monoclinic Hg₂Mg₂SSe₅Zn₂ in Cm, No. 8
functional: HSE06 hybrid DFT
density: 5.439 g/cm³
mean distance to the nearest neighbour: 2.499 Å
lattice constant a: 13.81 Å
lattice constant b: 4.169 Å
lattice constant c: 11.82 Å
β of the conventional cell: 115.3 °